Calculated properties

Within DFT-LDA, an anatase-type TiO2–HfO2 superlattice with (100) stacking (alternating 2 and 1 cation layers, stress-free, SG C2/m, directions along the undistorted anatase axes) (remark: the same calculation in PBEsol on the r2SCAN+rVV10 structure missed its lab check; functionals give different space groups) is found to have an optical permittivity along a of 6.02, an optical permittivity along b of 5.86 and an optical permittivity along c of 5.56.
Hf-substituted Ruddlesden-Popper Sr5Ti4O13 (1 Hf on Ti sites per 2 f.u.) (σ = 0, SG C2, aristotype RP axes, a ≤ b) was studied in DFT-LDA (remark: the same calculation in PBEsol on the r2SCAN+rVV10 structure missed its lab check), where its optical permittivity along a equals 5.64, its optical permittivity along b equals 5.64 and its optical permittivity along c equals 5.49.
Within DFT-LDA, a perovskite cell of 8 BaTiO3 units with co-substitution of 1 Ba by Ca and 1 Ti by Hf (one quasi-random supercell, stress: none, space group: R3m, pseudocubic axes: a ≤ b ≤ c) (remark: the same calculation in PBEsol on the r2SCAN+rVV10 structure missed its lab check) is found to have an optical permittivity along a of 5.86, an optical permittivity along b of 5.86 and an optical permittivity along c of 5.86.
Within GGA-PBEsol, the Ruddlesden-Popper form of Sr5Hf4O13 (Cmc2_1 (No. 36), relaxed to zero stress, a ≤ b along the ideal RP parent axes) (remark: the same calculation in PBEsol on the r2SCAN+rVV10 structure missed its lab check) is found to have an optical permittivity along a of 4.32, an optical permittivity along b of 4.32 and an optical permittivity along c of 4.28.
a perovskite cell of 8 SrZrO3 units with co-substitution of 1 Sr by Na and 1 O by F (most stable configuration found, stress-free, Pm symmetry, pseudocubic setting (a ≤ b ≤ c)) was studied in PBEsol on r2SCAN+rVV10 geometries (remark: this method missed its lab check), where its optical permittivity along a equals 4.61, its optical permittivity along b equals 4.58 and its optical permittivity along c equals 4.43.
an anatase-type TiO2–SnO2 superlattice with (100) stacking (2 and 1 cation planes in turn, stress-free, space group Imma, the ideal anatase cell's axes) was studied in GGA-PBEsol (remark: the same calculation in PBEsol on the r2SCAN+rVV10 structure missed its lab check), where its optical permittivity along a equals 5.73, its optical permittivity along b equals 5.52 and its optical permittivity along c equals 5.52.
Ca-substituted Ruddlesden-Popper Sr5Ti4O13 (1 Ca on Sr sites per 2 f.u.) (σ = 0, SG P1, aristotype RP axes, a ≤ b) was studied in GGA-PBEsol (remark: the same calculation in PBEsol on the r2SCAN+rVV10 structure missed its lab check), where its optical permittivity along a equals 5.85, its optical permittivity along b equals 5.84 and its optical permittivity along c equals 5.66.